Calculated properties

Formula  Space group  Case  Method  Result
zinc germanium nitride(010) surface  P2_1/c, no. 14  9.6 Å thick film  PBEsol  ionization energy 5.85 eV
Ni3Sn4(001) surface  C2/m, no. 12  5.0 Å thick film  PBE  density of states within about 0.2 eV of the Fermi level 0.714 states/eV per atom